Within r2SCAN, a Zn atom (bonded to 4 O; 3.20 Å from the defect) at an O vacancy with one H 2.8 Å away (charge -1; as H on metal; the missing O was bonded to 3 In; the metals nearest to the vacant site are In at 1.4 Å, Zn at 2.0 Å, Zn at 2.4 Å, In at 2.5 Å and Zn at 3.2 Å) in a-InZnO (In:Zn = 2:1) (remark: not checked against measurements; a learned potential made the glass; the structure isn't a minimum in HSE06; it may ionize in a larger cell; metals trap two of the electrons, and in HSE06 such forms are almost never as stable as charge +1; without the cell's charged background, about 0.2 eV higher per unit of positive charge; with the core hole its sign may differ) is found to have an initial-state Zn 1s binding-energy shift (relative to its element's mean in the defect-free film) of 0.20 eV and an initial-state Zn 1s binding-energy shift (relative to the same atom without the defect) of 0.08 eV.
Within r2SCAN, a Zn atom (bonded to 4 O; 3.40 Å from the defect) at interstitial H (charge -1; as a hydroxyl; nearest metals Ga at 2.6 Å, Ga at 2.6 Å, Ga at 2.8 Å, Ga at 3.4 Å and Zn at 3.4 Å) in amorphous 2:3:1 indium-gallium-zinc oxide (remark: not checked against measurements; a learned potential made the glass; it may ionize in a larger cell; metals trap two of the electrons, and in HSE06 such forms are almost never as stable as charge +1; without the cell's charged background, about 0.2 eV higher per unit of positive charge; with the core hole its sign may differ) is found to have an initial-state Zn 1s binding-energy shift (relative to its element's mean in the defect-free film) of 0.15 eV and an initial-state Zn 1s binding-energy shift (relative to the same atom without the defect) of 0.19 eV.
Within r2SCAN, a Zn atom (bonded to 4 O; 3.77 Å from the defect) at an O vacancy with one H 3.0 Å away (charge -1; as H on metal; the missing O was bonded to 1 In and 3 Zn; the metals nearest to the vacant site are Zn at 1.4 Å, Zn at 1.5 Å, In at 2.1 Å, Zn at 2.5 Å and Zn at 3.2 Å) in a-InZnO (In:Zn = 1:3) (remark: not checked against measurements; a learned potential made the glass; it may ionize in a larger cell; metals trap two of the electrons, and in HSE06 such forms are almost never as stable as charge +1; without the cell's charged background, about 0.2 eV higher per unit of positive charge; with the core hole its sign may differ) is found to have an initial-state Zn 1s binding-energy shift (relative to its element's mean in the defect-free film) of -0.42 eV and an initial-state Zn 1s binding-energy shift (relative to the same atom without the defect) of -0.10 eV.
A Zn atom (bonded to 5 O; 3.34 Å from the defect) at interstitial H (charge -1; as a hydroxyl; nearest metals Zn at 2.3 Å, Zn at 2.5 Å, In at 2.8 Å, Zn at 3.3 Å and In at 3.3 Å) in a-InZnO (In:Zn = 1:1) was studied in r2SCAN (remark: not checked against measurements; a learned potential made the glass; it may ionize in a larger cell; metals trap two of the electrons, and in HSE06 such forms are almost never as stable as charge +1; without the cell's charged background, about 0.2 eV higher per unit of positive charge; with the core hole its sign may differ), where its initial-state Zn 1s binding-energy shift (relative to its element's mean in the defect-free film) equals -0.25 eV and its initial-state Zn 1s binding-energy shift (relative to the same atom without the defect) equals 0.01 eV.
Within r2SCAN, a Zn atom (bonded to 4 O; 3.19 Å from the defect) at an O vacancy (charge 0; the missing O was bonded to 1 In, 1 Ga and 1 Zn; nearest metals In at 2.3 Å, Zn at 2.3 Å, Ga at 2.6 Å, Ga at 2.6 Å and Zn at 3.2 Å) in amorphous In-Ga-Zn oxide (In:Ga:Zn = 1:4:1) (remark: not checked against measurements; a learned potential made the glass; it may ionize in a larger cell; includes a lasting rearrangement of the glass; with the core hole its sign may differ) is found to have an initial-state Zn 1s binding-energy shift (relative to its element's mean in the defect-free film) of -0.20 eV and an initial-state Zn 1s binding-energy shift (relative to the same atom without the defect) of -0.24 eV.
A Zn atom (with a share of the trapped electrons; neighbours O at 1.97, 2.05 and 2.12 Å; nearest metal In at 2.60 Å; 2.46 Å from the defect) at interstitial H (charge -1; as a hydroxyl; nearest metals Zn at 2.5 Å, Zn at 2.5 Å, Zn at 2.7 Å, Ga at 2.8 Å and In at 3.1 Å) in amorphous 1:1:2 indium-gallium-zinc oxide was studied in r2SCAN (remark: not checked against measurements; a learned potential made the glass; it may ionize in a larger cell; metals trap two of the electrons, and in HSE06 such forms are almost never as stable as charge +1; includes a lasting rearrangement of the glass; without the cell's charged background, about 0.2 eV higher per unit of positive charge; with the core hole its sign may differ), where its initial-state Zn 1s binding-energy shift (relative to its element's mean in the defect-free film) equals 0.47 eV and its initial-state Zn 1s binding-energy shift (relative to the same atom without the defect) equals 0.54 eV.
A Zn atom (bonded to 4 O; 2.90 Å from the defect) at interstitial H (charge +1; as a hydroxyl; nearest metals Zn at 2.4 Å, Zn at 2.6 Å, Zn at 2.6 Å, Zn at 2.8 Å and Zn at 2.9 Å) in a-InZnO (In:Zn = 1:5) was studied in r2SCAN (remark: not checked against measurements; a learned potential made the glass; includes a lasting rearrangement of the glass; without the cell's charged background, about 0.2 eV higher per unit of positive charge; with the core hole its sign may differ), where its initial-state Zn 1s binding-energy shift (relative to its element's mean in the defect-free film) equals -0.21 eV and its initial-state Zn 1s binding-energy shift (relative to the same atom without the defect) equals 0.09 eV.
A Zn atom (bonded to 4 O; 2.36 Å from the defect) at interstitial H (charge -1; as a hydroxyl; nearest metals Zn at 2.4 Å, Zn at 2.4 Å, Zn at 2.6 Å, Zn at 2.7 Å and Zn at 3.2 Å) in a-GaZnO (Ga:Zn = 1:1) was studied in r2SCAN (remark: not checked against measurements; a learned potential made the glass; metals trap two of the electrons; includes a lasting rearrangement of the glass; without the cell's charged background, about 0.2 eV higher per unit of positive charge; with the core hole its sign may differ), where its initial-state Zn 1s binding-energy shift (relative to its element's mean in the defect-free film) equals 0.32 eV and its initial-state Zn 1s binding-energy shift (relative to the same atom without the defect) equals -0.29 eV.
Within r2SCAN, a Zn atom (bonded to 4 O; 3.81 Å from the defect) at an O vacancy (charge 0; the missing O was bonded to 1 Ga and 2 Zn; nearest metals Ga at 1.5 Å, Zn at 1.5 Å, Zn at 2.2 Å, Zn at 3.2 Å and Zn at 3.6 Å) in a-GaZnO (Ga:Zn = 1:5) (remark: not checked against measurements; a learned potential made the glass; with the core hole its sign may differ) is found to have an initial-state Zn 1s binding-energy shift (relative to its element's mean in the defect-free film) of -0.04 eV and an initial-state Zn 1s binding-energy shift (relative to the same atom without the defect) of -0.02 eV.
Within r2SCAN, a Zn atom (bonded to 4 O; 3.30 Å from the defect) at interstitial H (charge +1; as a hydroxyl; nearest metals Zn at 2.2 Å, Zn at 2.4 Å, Ga at 2.4 Å, In at 2.7 Å and Zn at 2.8 Å) in amorphous 1:3:6 indium-gallium-zinc oxide (remark: not checked against measurements; a learned potential made the glass; without the cell's charged background, about 0.2 eV higher per unit of positive charge; with the core hole its sign may differ) is found to have an initial-state Zn 1s binding-energy shift (relative to its element's mean in the defect-free film) of 0.40 eV and an initial-state Zn 1s binding-energy shift (relative to the same atom without the defect) of 0.02 eV.
Within r2SCAN, a Zn atom (neighbours O at 1.93, 1.95 and 1.98 Å; H at 1.65 Å; nearest metal Zn at 2.77 Å; 1.65 Å from the defect) at interstitial H (charge -1; as H on metal; nearest metals Zn at 1.7 Å, In at 2.0 Å, Zn at 2.7 Å, In at 2.8 Å and Zn at 2.9 Å) in amorphous In-Zn oxide (In:Zn = 1:2) (remark: not checked against measurements; a learned potential made the glass; usually not the lowest form at this charge; includes a lasting rearrangement of the glass; without the cell's charged background, about 0.2 eV higher per unit of positive charge; with the core hole its sign may differ) is found to have an initial-state Zn 1s binding-energy shift (relative to its element's mean in the defect-free film) of 0.36 eV and an initial-state Zn 1s binding-energy shift (relative to the same atom without the defect) of 0.21 eV.
A Zn atom (bonded to 3 O and 1 H; to 4 O without the defect; 1.90 Å from the defect) at an O vacancy with one H 4.1 Å away (charge -1; as H on metal; the missing O was bonded to 2 Ga and 1 Zn; the metals nearest to the vacant site are Zn at 1.3 Å, Ga at 1.4 Å, Ga at 2.5 Å, Ga at 3.3 Å and Ga at 3.7 Å) in a-GaZnO (Ga:Zn = 2:1) was studied in r2SCAN (remark: not checked against measurements; a learned potential made the glass; metals trap two of the electrons; includes a lasting rearrangement of the glass; without the cell's charged background, about 0.2 eV higher per unit of positive charge; with the core hole its sign may differ), where its initial-state Zn 1s binding-energy shift (relative to its element's mean in the defect-free film) equals -0.06 eV and its initial-state Zn 1s binding-energy shift (relative to the same atom without the defect) equals 0.54 eV.